{"compound": "CdZnSeTe", "space_group": "Pmm2", "method": "Stillinger-Weber (force field)", "volume [Å³/atom]": 28.0}
{"compound": "Al₃P₂As", "space_group": "P3m1", "method": "GGA-PBEsol", "static permittivity": 10.9}
{"compound": "TiTaGe₂Si₂", "space_group": "F222", "method": "TPSS", "volume [Å³/atom]": 14.8}
{"compound": "RbNaH₂", "space_group": "P4/mmm", "method": "WC", "mean electron mass [m_e]": 0.48}
{"compound": "GeBi₂Te₄", "system": "isolated sheet", "method": "GGA-PBEsol", "electron affinity [eV]": 4.22}
{"compound": "MoReS₂Se₂", "space_group": "Pm", "method": "PBE+D3(BJ)", "energy of formation [eV/atom]": -0.58}
{"compound": "Mg₄TiSiO₈", "space_group": "P3m1", "method": "revPBE", "volume [Å³/atom]": 11.7}
{"compound": "MnFe3", "space_group": "P4/mmm", "system": "+1% biaxial strain in the (110) plane", "method": "SevenNet-l3i5 (machine-learned potential)", "remark": "doubtful: it relaxed to a cell whose proportions differ from the given one's by over 8%", "energy relative to the unstrained cell [meV/atom]": 0.506, "mean in-plane stress, positive in tension [GPa]": 0.676}